Simulation summary

formula, space group, functional, result
Ag3ScCl6, R-3, r²SCAN+D3(BJ)-ATM, highest zone-centre vibration of the computed cell 293.0 cm⁻¹
NaLiH4O2BrI, Pm, DFT-r2SCAN, highest zone-centre vibration of the computed cell 3577 cm⁻¹
Pd2AlSn3, Pn-3m, DFT-r2SCAN, highest zone-centre vibration of the computed cell 188.8 cm⁻¹
CaCuO2, P4/mmm, DFT-PBEsol, highest zone-centre vibration of the computed cell 599.0 cm⁻¹
Ag2Te, P2_12_12_1, PET-OMAD-S (machine-learned potential), highest zone-centre vibration of the computed cell 167.7 cm⁻¹
TaOI3, C2/m, r²SCAN+D3(BJ), highest zone-centre vibration of the computed cell 394.5 cm⁻¹
BaSrLaNbO6, Cm, DFT-PBEsol, highest zone-centre vibration of the computed cell 748.1 cm⁻¹
FeTe, P6_3/mmc, PET-OMat-S (machine-learned potential), highest zone-centre vibration of the computed cell 193.0 cm⁻¹
Y3PdLi2, P4/mmm, MACE-MPA-0 (machine-learned potential), highest zone-centre vibration of the computed cell 291.1 cm⁻¹
YSc2In3S6, C2/m, MACE-MPA-0 (machine-learned potential), highest zone-centre vibration of the computed cell 305.3 cm⁻¹
Mg3MnO4, Pm-3m, DFT (LDA), highest zone-centre vibration of the computed cell 553.3 cm⁻¹; largest spin moment on one atom 3.993 μB
AuLaO2, P21/m, DFT-r2SCAN, highest zone-centre vibration of the computed cell 635.7 cm⁻¹
La3Hf2ScGa6, Cmmm, PET-MAD-S 1.6 (machine-learned potential), highest zone-centre vibration of the computed cell 207.4 cm⁻¹
GeO2, Cmc2_1, rVV10, highest zone-centre vibration of the computed cell 641.6 cm⁻¹
AuPSe2, Pm, r²SCAN+D3(BJ), highest zone-centre vibration of the computed cell 464.3 cm⁻¹
Y2MnZnC, P4/mmm, PET-OMat-S (machine-learned potential), highest zone-centre vibration of the computed cell 687.1 cm⁻¹
Ti3Ag, P6_3/mmc, EAM (force field), highest zone-centre vibration of the computed cell 262.2 cm⁻¹
Zr2TaIr, Cmmm, PET-MAD-S 1.6 (machine-learned potential), highest zone-centre vibration of the computed cell 217.2 cm⁻¹
SrHfO3, C2/m, DFT-r2SCAN, highest zone-centre vibration of the computed cell 661.3 cm⁻¹
AgAlSeS, I2_12_12_1, PET-OMAD-S (machine-learned potential), highest zone-centre vibration of the computed cell 417.1 cm⁻¹; energy of mixing from AgAlSe2 and AgAlS2 in the I-42d structure 4.134 meV/atom
VBr2, P-3m1, rVV10, highest zone-centre vibration of the computed cell 244.2 cm⁻¹; largest spin moment on one atom 2.686 μB
NbCo, P4/mmm, MACE-MPA-0 (machine-learned potential), highest zone-centre vibration of the computed cell 233.8 cm⁻¹
Sr2MgSe3, Immm, DFT-r2SCAN, highest zone-centre vibration of the computed cell 216.9 cm⁻¹
Ba2BiSbO6, R-3, r²SCAN+D3(BJ)-ATM, highest zone-centre vibration of the computed cell 691.5 cm⁻¹